DFT results

Formula, Symmetry, System, Method, Mean atomic volume [Å^3/atom]
La2Pt2SiGe, "Pmm2, no. 25", 2/2 superlattice, PET-OMat-S (machine-learned potential), 23
Eu2SeTe, P4/mmm, -, PBEsol, 30
NaAgAu2O2, "Cmme, no. 67", 2/2 superlattice, AM05, 18
Al2Ga2N2PAs, "Pm, no. 6", 1/1 superlattice, PBEsol, 16